Formula, Space group, System, Method, Remark, Result
tetragonal S3 W1, P4/nmm, at 3 GPa, PBE+D3(BJ), -, volume change -8.921 %
tetragonal O8 Ti3 Zr1, P-4m2, -2.4% biaxial strain in the (110) plane, PBE, -, mean atomic volume 12.1 Å³ per atom
cubic Al3 Ga1 P4, P-43m, "+1.6% biaxial strain in the (111) plane, other dimensions held", PBE, doubtful, electron band mass 0.19 mₑ
hexagonal S2 Se2 Ta1 W1, P-6m2, -, PBE, doubtful: it includes the strain energy of another functional's geometry, formation energy per atom -0.76 eV per atom